Simulation summary

compound  system  theory  remark  result
the Σ17 (530)[001] symmetric tilt grain boundary in fcc Al  -  r2SCAN + Landauer transport  this method missed its lab check  specific resistance 0.408 fΩ m²; mean electron reflection probability 36.3 %; Landauer conductance per area 0.8903 ×10¹⁵ S/m²
CCHOH_ads on ruthenium (0001)  -  rev-vdW-DF2  this method missed its lab check  formation energy (against CH4(g), H2O(g) and H2(g)) 1.85 eV
slab of Si0.5Ge0.5(100)-(2×1) with one Cl at each end of every surface dimer  recoil ejection of SiCl from the surface, whole SiCl group kicked along the outward surface normal, 3 Si–Ge bonds to the surface, group's Si atom 2.03 Å below the topmost atom, 1.22 nm² cell, 0 K  r2SCAN molecular dynamics  not checked against measurements; the threshold for a recoil of one of its atoms alone could be quite different  threshold recoil energy 7.35 eV; ratio of the threshold recoil energy to the frozen-atom removal energy 1.31
elementary step cyclo[CH(O)CHCHCHCHCH]* + O* -> cyclo[CCHCH(O)CHCHCH]* + OH* on the Ir(211) surface  -  optB88-vdW//rev-vdW-DF2  not checked against measurements  reaction energy (each species adsorbed separately) 0.57 eV
intermediate in the aqueous oxidation of the Ge-Si bond of Ge(SiH3)(OH)2-SiH3 (a cluster model of SiGe) by HO2⁻  6 further explicit waters, etchant at 1 mol/L, multistep oxidation; at this point: with the bond whole  ωB97M-V/SMD//B3LYP-D4  -  Ge-Si Wiberg bond order (bond to the leaving group) 0.84; intrinsic atomic orbital charge on the central Ge 0.74 e; intrinsic atomic orbital charge on the leaving Si 0.60 e
P substituting for Si at the coincidence interface of Si-terminated CoSi2(111) with two sheets of graphene  substituting on the most compressed Si site, one solute atom per 1.10 nm², matched at 3:7 surface cells, rotated by 10.9°, graphene strained by 0.1% and 0.1%  r2SCAN+rVV10  not checked against measurements; an idealized interface, with no sites tried inside the graphene  segregation energy from a substitutional site in bulk CoSi2 (negative if bound) -0.05 eV
reaction Si(NH2)3(g) → Si(NH2)2(g) + NH2(g)  -  CCSD(T)//ωB97X-D3(BJ)  not checked against measurements  bond dissociation energy at 0 K 2.36 eV
reaction H2O2 + Ta(O)(OH)2(OTa(O)(OH)2) → Ta(O)(OH)3 + Ta(O)(OH)2(OOH) in aqueous solution  1 M in pure H2O, no dissociation, no explicit solvent waters  PBE0-D3(BJ)/SMD//B3LYP-D4  checked against only a few measurements  Gibbs energy of reaction at 25 °C 24.2 kJ/mol
bare Pt(111)  one impact of a neutral 6.8 eV Xe atom, incident at 30° from the normal, on a line that passes 0.41 Å from Pt at the top and 0.81 Å from Pt 2.3 Å below the top, slab at 0 K, depths below the host's highest atom, negative above it  r2SCAN molecular dynamics  one trajectory, not a mean  kinetic energy of the slab (at 129.6 fs) 3.07 eV; kinetic energy of the slab (at 171.6 fs) 2.44 eV; kinetic energy of the slab (at 207.6 fs) 1.76 eV; kinetic energy of the slab (at 243.6 fs) 1.78 eV; kinetic energy of the slab (at 279.6 fs) 1.87 eV; kinetic energy of the slab (at 321.6 fs) 2.14 eV
outward diffusion of B at the ferromagnetic Co(0001) surface  from the preferred subsurface site in the top 2.15 Å to the preferred adsorption site, at 2.1 B atoms per nm²  r2SCAN+rVV10 + harmonic transition-state theory on rescaled rev-vdW-DF2 geometries and vibrations  not checked against measurements  log10 of the rate constant in s⁻¹ (200 °C) -6.9; log10 of the rate constant in s⁻¹ (300 °C) -3.5; log10 of the rate constant in s⁻¹ (400 °C) -1.0
gas-phase reaction Al(hfac)Cl2 → Al(hfac)Cl + Cl  hfac: hexafluoroacetylacetonate  rev-vdW-DF2//PBE0-D3(BJ)  not checked against measurements  reaction enthalpy at 298 K 433.4 kJ/mol
bare C54-TiSi2(001)  reaction MoCl5 → MoCl4* + Cl* at a full inhibitor layer of trimethoxy(propyl)silane (bound by Si(nPr)(OMe)3 → SiC5H13O2* + CH3O*; 1.3 per nm²), 1.57 nm² cell  optB88-vdW//r2SCAN+rVV10  not checked against measurements; an unconfirmed saddle; other bonds change too; the inhibitors move aside, over an unknown barrier; the slab has a lower form  transition-state energy (relative to the separated reactants) -4.99 eV; activation barrier (from the adsorbed state) 0.05 eV; shift of the transition-state energy by the inhibitor (inhibited less uninhibited surface, each at its best site) 1.81 eV
wurtzite GaN with Si on 18.8% of the cation sites and compensating vacancies on 6.25% of the cation sites  stress-free, one quasi-random Ga36Si9N48 cell  DFT-HSE06  not checked against measurements  electromechanical coupling kt² 1.8 %
CrB-type nickel monoboride  grain-boundary-free, perfectly rough surfaces (p = 0), orientationally averaged  RPBE + a Boltzmann size-effect model  not checked against measurements; its bulk resistivity comes from a calculation that missed its lab check  square-wire resistivity at 295 K (5 nm wide) 34.8 μΩ cm; square-wire resistivity at 295 K (10 nm wide) 22.8 μΩ cm; square-wire resistivity at 295 K (20 nm wide) 16.8 μΩ cm; square-wire resistivity at 295 K (50 nm wide) 13.3 μΩ cm
reaction SiCH3* → CH3* + Si* on Si-terminated tetragonal WSi2(112)  -  r2SCAN+rVV10//rev-vdW-DF2  the same calculation in rev-vdW-DF2 missed its lab check  activation barrier from the adsorbed reactant 1.18 eV
bilayer of α-In2Se3-type In2S3 (fourfold side up) on α-In2Se3-type In2S3 (fourfold side down) sliding from AbBcA BaCcB to AbBcA CbAaC stacking  stacking listed bottom to top, anions in uppercase  DFT (LDA)  not checked against measurements; a layer's own planes slip at some shifts, so it may keep its form only by symmetry  lattice constant (fixed at the lone layer's) 3.824 Å; change in the electrostatic potential step (vacuum above minus below) -35.2 mV; switchable 2D polarization (half the magnitude of the change in the vertical dipole per area) 0.156 pC/m; peak interlayer shear stress 404 MPa